Calculated properties

Formula  System  Method  Remark  Hf effective coordination number  Maximum hafnium offset with respect to its site in the ideal structure [angstrom]  Maximum oxygen offset with respect to its site in the ideal structure [angstrom]
a (100) superlattice of anatase TiO2 and HfO2  2 and 2 cation planes in turn, stress-free, space group Pmna  r2SCAN+rVV10  not checked against measurements; functionals give different space groups  5.9  0.04  0.10